When anatase-type O2Zr(110) surface [I41/amd] (7.1 Å film) is calculated with rigid-ion Morse (force field), the surface energy is 2.67 J/m2. Experimentally, O2Zr (monoclinic, P21/c) has a mean surface energy of 3.4 J/m² (surface enthalpy, anhydrous surface, averaged over facets, calorimetry on nanoparticles).
We ran GGA-PBE on monoclinic Al2BIn2P5(010) surface [Cm] (7.7 Å film) and found that its surface energy is 0.59 J/m2.
We ran PET-OMAD-S+D3(BJ) (machine-learned potential) on trigonal AlAs2Ga2P(11-20) surface [P3m1] (7.9 Å film) and found that its surface energy is 1.02 J/m2.
When the (11-20) surface of wurtzite ZnS [P63mc] (5.7 Å film) is calculated with PET-OMAD-S (machine-learned potential), the surface energy is 0.49 J/m2.
We ran SevenNet-0+D3(BJ) (machine-learned potential) on hexagonal CaIn2P2(11-20) surface [P63/mmc] (6.0 Å film) and found that its surface energy is 0.92 J/m2.
When the (010) surface of SnGe2SeTe2 [Cm] (8.3 Å film) is calculated with GGA-PBEsol, the surface energy is 0.30 J/m2.
We ran vdW-DF-C09 on orthorhombic ordered Hf0.5Zr0.5Si2(100) surface [Pmma] (7.3 Å film) (remark: doubtful: it includes the strain energy of another functional's geometry) and found that its surface energy is 1.92 J/m2.
When monoclinic CoCu5(001) surface [P2/m] (12.4 Å film) is calculated with MEAM (force field), the surface energy is 1.19 J/m2.
We ran GGA-PBE on tetragonal BCV2(110) surface [P4/mmm] (4.2 Å film) and found that its surface energy is 1.70 J/m2.
We ran PET-OMAD-S (machine-learned potential) on chalcopyrite AlCuS2(110) surface [I-42d] (7.4 Å film) and found that its surface energy is 0.58 J/m2.
We ran GGA-PBE on ε-H2Ti(101) surface [I4/mmm] (5.0 Å film) (remark: doubtful: it includes the strain energy of another functional's geometry) and found that its surface energy is 1.21 J/m2.
We ran GGA-PBE on the (100) surface of Cd2Hg3SeTe4 [Imm2] (9.1 Å film) and found that its surface energy is 0.13 J/m2.
When orthorhombic Al2As3Ga(010) surface [Imm2] (18.1 Å film) is calculated with PET-OMat-S+D3(BJ) (machine-learned potential), the surface energy is 0.98 J/m2.
When cubic Ir3Mo(111) surface [Pm-3m] (8.9 Å film) is calculated with LDA (VWN) (remark: doubtful: it includes the strain energy of another functional's geometry), the surface energy is 2.79 J/m2.
We ran PET-OMat-S (machine-learned potential) on tetragonal CoNiSi6V(100) surface [I4mm] (5.4 Å film) (remark: doubtful: the cell's symmetry or starting geometry may have kept it from a lower structure) and found that its surface energy is 1.46 J/m2.
When cubic GeLi2Zn(110) surface [F-43m] (4.3 Å film) is calculated with MACE-MPA-0 (machine-learned potential), the surface energy is 0.62 J/m2.
When fluorite-type CoSi2(111) surface [Fm-3m] (15.3 Å film) is calculated with r2SCAN+rVV10 (remark: doubtful: it includes the strain energy of another functional's geometry), the surface energy is 1.91 J/m2.
We ran GGA-PBE on the (110) surface of Cs2PdF6 [Fm-3m] (6.3 Å film) (remark: doubtful: it includes the strain energy of another functional's geometry) and found that its surface energy is 0.17 J/m2.
When tetragonal HfN2OTi2(110) surface [I4mm] (6.5 Å film) is calculated with SevenNet-0 (machine-learned potential), the surface energy is 1.18 J/m2.
We ran GGA-PBE on orthorhombic Ni3Sn2(001) surface [Pnma] (16.4 Å film) and found that its surface energy is 1.12 J/m2.
We ran GGA-PBE on monoclinic Ir4Pd(100) surface [C2/m] (4.0 Å film) and found that its surface energy is 2.58 J/m2.
When the (001) surface of NaIn [Fd-3m] (3.7 Å film) is calculated with PET-OMAD-S (machine-learned potential), the surface energy is 0.42 J/m2.
When the (001) surface of TiO2(B) [C2/m] (12.5 Å film) is calculated with r²SCAN, the surface energy is 0.63 J/m2. In the lab, TiO2 (rutile, P42/mnm) shows a mean surface energy of 2.2 J/m² (surface enthalpy).
We ran MACE-MPA-0 (machine-learned potential) on tetragonal Co2SnZn(110) surface [P4/mmm] (4.3 Å film) and found that its surface energy is 1.02 J/m2.
When the (11-20) surface of Li3AgPCl [R3m] (7.1 Å film) is calculated with GGA-PBEsol, the surface energy is 0.35 J/m2.
We ran MACE-MPA-0 (machine-learned potential) on cubic NaTl(110) surface [Pm-3m] (10.9 Å film) and found that its surface energy is 0.25 J/m2.
When orthorhombic CCsNS(100) surface [Pnma] (4.0 Å film) is calculated with SevenNet-0 (machine-learned potential), the surface energy is 0.09 J/m2.
We ran GGA-PBEsol on monoclinic ordered TiNiGe0.5Si0.5(010) surface [P21/m] (3.7 Å film) and found that its surface energy is 2.32 J/m2.
When CuPt-ordered Ga0.5Al0.5As(11-20) surface (8.0 Å film) is calculated with revPBE (remark: doubtful: it includes the strain energy of another functional's geometry), the surface energy is 0.54 J/m2.
When orthorhombic FeNiPt2(110) surface [Pmmm] (8.6 Å film) is calculated with GGA-PBE (remark: doubtful: it includes the strain energy of another functional's geometry), the surface energy is 1.63 J/m2.
We ran GGA-PBE on the (11-20) surface of Pb2SSe [R-3m] (4.2 Å film) and found that its surface energy is 0.25 J/m2.
We ran MACE-MPA-0 (machine-learned potential) on the (110) surface of MgCu [P4mm] (6.6 Å film) and found that its surface energy is 0.88 J/m2.